Crystal; Symmetry; Case; Functional; Strain energy per atom [meV/atom]; Uniaxial stress σ (positive in tension) [GPa]
Mg3Pd3As4; P-43m, no. 215; uniaxial ε_[111] = +1.6%, ε⊥ = 0; MACE-MPA-0 (machine-learned potential); 0.812; 0.746